DFT results

formula	space group	system	theory	remark	surface energy [J/m²]
orthorhombic SrBr$_2$	Pnma	(100) surface plane, 17.3 Å film	DFT-PBE	-	0.10
orthorhombic Nb$_2$WMo	Cmm2	(010) surface plane, 9.2 Å film	DFT-PBEsol	doubtful: it includes the strain energy of another functional's geometry	3.00
lautite (CuAsS)	Pnma	(010) surface plane, 5.6 Å film	DFT-PBEsol	-	0.50
hexagonal Cu$_3$Sn	P6$_3$/mmc	(0001) surface plane, 8.5 Å film	DFT-PBE	doubtful: it includes the strain energy of another functional's geometry	0.95
trigonal Cd$_6$S$_3$TeSe$_2$	P31m	(10$\bar{1}$0) surface plane, 19.5 Å film	DFT-r2SCAN	doubtful: it includes the strain energy of another functional's geometry	0.32
monoclinic Sr$_2$HfZrO$_6$	P2$_1$/c	(001) surface plane, 8.8 Å film	r2SCAN+rVV10	doubtful: it includes the strain energy of another functional's geometry	1.60
CsCl-type LiPb	-	(110) surface plane, 17.6 Å film	PET-OMat-S (machine-learned potential)	-	0.42
monoclinic Ti$_2$SiGe$_3$	C2	(100) surface plane, 4.3 Å film	DFT-PBE	-	1.19
tetragonal RuNiAgAl$_2$	I4mm	(110) surface plane, 4.2 Å film	DFT-PBE	doubtful: it includes the strain energy of another functional's geometry	1.67
tetragonal LiAl$_3$	I4/mmm	(100) surface plane, 12.1 Å film	DFT-r2SCAN	doubtful: it includes the strain energy of another functional's geometry	0.96
orthorhombic CoNiAl$_2$	Pmma	(100) surface plane, 6.1 Å film	DFT-PBE	doubtful: it includes the strain energy of another functional's geometry	1.75
BaNi2As2	C2/m	(001) surface, 4.0 Å film	DFT-PBEsol	doubtful: it includes the strain energy of another functional's geometry	0.90